DFT results

[Boltzmann equation in r2SCAN] trigonal DyCu₂BS₄ (P3₁21), temperature: 300: mean phonon thermal conductivity at 300 K calculated with the r2SCAN functional = 0.72 W m⁻¹ K⁻¹, lattice thermal conductivity along the least conductive direction at 300 K (BTE, r2SCAN) = 0.71 W m⁻¹ K⁻¹, κL,max/κL,min at 300 K (r2SCAN, BTE) = 1.04, mean phonon Γ/ω (r2SCAN, 300 K) = 5.9 %, Wigner coherence term as a fraction of the total lattice thermal conductivity at 300 K (r2SCAN, Boltzmann transport) = 40.43 %
[Boltzmann equation in r2SCAN] trigonal La₂O₂Te (P3̄m1), temperature: 300: mean phonon thermal conductivity at 300 K calculated with the r2SCAN functional = 8 W m⁻¹ K⁻¹, lattice thermal conductivity along the least conductive direction at 300 K (BTE, r2SCAN) = 7.44 W m⁻¹ K⁻¹, κL,max/κL,min at 300 K (r2SCAN, BTE) = 1.21, mean relative phonon linewidth at 300 K (BTE, r2SCAN) = 2.20 %, Wigner coherence term as a fraction of the total lattice thermal conductivity at 300 K (r2SCAN, Boltzmann transport) = 2.00 %
[Boltzmann equation in r2SCAN] wurtzite GeSi (P6₃mc), temperature: 300: mean phonon thermal conductivity at 300 K calculated with the r2SCAN functional = 111.8 W m⁻¹ K⁻¹, lattice thermal conductivity along the least conductive direction at 300 K (BTE, r2SCAN) = 98.48 W m⁻¹ K⁻¹, κL,max/κL,min at 300 K (r2SCAN, BTE) = 1.20, mean relative phonon linewidth at 300 K (BTE, r2SCAN) = 0.15 %, Wigner coherence term as a fraction of the total lattice thermal conductivity at 300 K (r2SCAN, Boltzmann transport) = 0.03 %
[Boltzmann equation in r2SCAN] tetragonal Be₄As₂Te (I4̄m2), temperature: 300: mean phonon thermal conductivity at 300 K calculated with the r2SCAN functional = 18.4 W m⁻¹ K⁻¹, lattice thermal conductivity along the least conductive direction at 300 K (BTE, r2SCAN) = 10.71 W m⁻¹ K⁻¹, κL,max/κL,min at 300 K (r2SCAN, BTE) = 2.08, mean relative phonon linewidth at 300 K (BTE, r2SCAN) = 1.27 %, Wigner coherence term as a fraction of the total lattice thermal conductivity at 300 K (r2SCAN, Boltzmann transport) = 0.91 %
[Boltzmann equation in r2SCAN] tetragonal Ti₂Fe₄GaAs (P4/mmm), temperature: 300: mean phonon thermal conductivity at 300 K calculated with the r2SCAN functional = 33.3 W m⁻¹ K⁻¹, lattice thermal conductivity along the least conductive direction at 300 K (BTE, r2SCAN) = 31.83 W m⁻¹ K⁻¹, κL,max/κL,min at 300 K (r2SCAN, BTE) = 1.07, mean relative phonon linewidth at 300 K (BTE, r2SCAN) = 0.22 %, Wigner coherence term as a fraction of the total lattice thermal conductivity at 300 K (r2SCAN, Boltzmann transport) = 0.56 %
[Boltzmann equation in r2SCAN] monoclinic Cs₄BiSb₃ (P2₁), temperature: 300: mean phonon thermal conductivity at 300 K calculated with the r2SCAN functional = 0.23 W m⁻¹ K⁻¹, lattice thermal conductivity along the least conductive direction at 300 K (BTE, r2SCAN) = 0.18 W m⁻¹ K⁻¹, κL,max/κL,min at 300 K (r2SCAN, BTE) = 1.82, mean relative phonon linewidth at 300 K (BTE, r2SCAN) = 4.70 %, Wigner coherence term as a fraction of the total lattice thermal conductivity at 300 K (r2SCAN, Boltzmann transport) = 28.85 %
[Boltzmann equation in r2SCAN] rhombohedral Lu₆TcO₁₂ (R3̄), temperature: 300 (remark: without scattering by spins): mean phonon thermal conductivity at 300 K calculated with the r2SCAN functional = 2.25 W m⁻¹ K⁻¹, lattice thermal conductivity along the least conductive direction at 300 K (BTE, r2SCAN) = 2.06 W m⁻¹ K⁻¹, κL,max/κL,min at 300 K (r2SCAN, BTE) = 1.28
[Boltzmann equation in r2SCAN] orthorhombic AlAsO₄ (Cmmm), temperature: 300: mean phonon thermal conductivity at 300 K calculated with the r2SCAN functional = 49.0 W m⁻¹ K⁻¹, lattice thermal conductivity along the least conductive direction at 300 K (BTE, r2SCAN) = 25.69 W m⁻¹ K⁻¹, κL,max/κL,min at 300 K (r2SCAN, BTE) = 2.70, mean relative phonon linewidth at 300 K (BTE, r2SCAN) = 0.78 %, Wigner coherence term as a fraction of the total lattice thermal conductivity at 300 K (r2SCAN, Boltzmann transport) = 0.69 %
[Boltzmann equation in r2SCAN] hexagonal NaTaO₂ (P6̄m2), temperature: 300: mean phonon thermal conductivity at 300 K calculated with the r2SCAN functional = 40.4 W m⁻¹ K⁻¹, mean relative phonon linewidth at 300 K (BTE, r2SCAN) = 1.00 %, Wigner coherence term as a fraction of the total lattice thermal conductivity at 300 K (r2SCAN, Boltzmann transport) = 1.00 %
[Boltzmann equation in r2SCAN] orthorhombic Ac₂Ge₂O₇ (P2₁2₁2₁), temperature: 300: mean phonon thermal conductivity at 300 K calculated with the r2SCAN functional = 1.15 W m⁻¹ K⁻¹, lattice thermal conductivity along the least conductive direction at 300 K (BTE, r2SCAN) = 1.09 W m⁻¹ K⁻¹, κL,max/κL,min at 300 K (r2SCAN, BTE) = 1.16, mean relative phonon linewidth at 300 K (BTE, r2SCAN) = 4.09 %, Wigner coherence term as a fraction of the total lattice thermal conductivity at 300 K (r2SCAN, Boltzmann transport) = 32.40 %
[Boltzmann equation in r2SCAN] tetragonal Li₂ZnGeS₄ (I4̄), temperature: 300: mean phonon thermal conductivity at 300 K calculated with the r2SCAN functional = 10.2 W m⁻¹ K⁻¹, lattice thermal conductivity along the least conductive direction at 300 K (BTE, r2SCAN) = 8.96 W m⁻¹ K⁻¹, κL,max/κL,min at 300 K (r2SCAN, BTE) = 1.43, mean relative phonon linewidth at 300 K (BTE, r2SCAN) = 1.24 %, Wigner coherence term as a fraction of the total lattice thermal conductivity at 300 K (r2SCAN, Boltzmann transport) = 1.03 %
[Boltzmann equation in r2SCAN] CsIrTaO6 (Imma), temperature: 300 (remark: without scattering by spins): mean phonon thermal conductivity at 300 K calculated with the r2SCAN functional = 4.32 W m⁻¹ K⁻¹, lattice thermal conductivity along the least conductive direction at 300 K (BTE, r2SCAN) = 4.22 W m⁻¹ K⁻¹, κL,max/κL,min at 300 K (r2SCAN, BTE) = 1.06